According to PBE, ordered SrHf0.5Zr0.5O3 (P4/mmm) has a computed energy band gap of 3.44 eV.
According to r²SCAN, CaO9Ru3Sr2 (P4/mmm) has an atomic volume of 12.1 A^3/atom.
According to vdW-DF-cx, ordered W0.5Mo0.5PBr (P-6m2) (at a pressure of 2 GPa) has an atomic volume of 17.9 A^3/atom.
According to PBE, CoNi6PtSi4 (Pm) (under uniaxial strain of +0.8% in the [010] direction) has an atomic volume of 11.5 A^3/atom.